Computed values

Calculations on fluorinated wurtzite ZnO(10-10), with 11.9 F per nm² with r2SCAN ΔSCF on r2SCAN+rVV10 geometries (remark: its lab check passed, but had no case like this; the surface is metastable, as it has a lower form; its calibration, in a metal, may not carry over) yield a vacuum-referenced Zn 2p3/2 XPS binding energy of the interior component at a depth of roughly 6 Å (calibrated to a single measured peak) of 1027.90 eV.

Calculations on a surface Zn atom (bonded to 4 O; 1.0 Å below the adsorbate-free surface's top heavy atom; one of 2 alike) beside intact adsorbed SiF4 on amorphous InGaZnO4 surface at a coverage of 6.9 OH per nm² (coverage 0.86 per nm²) with HSE06 ΔSCF on r2SCAN+rVV10 geometries (remark: its lab check passed, but had no case like this; one small patch, and a learned potential made the glass; the surface is metastable, as it has a lower form; its calibration, in a metal, may not carry over; a bond of the surface opens) yield a binding energy E_b of the zinc 2p3/2 level with respect to the vacuum level of the surface without adsorbates (calibrated to one measured line) of 1026.46 eV.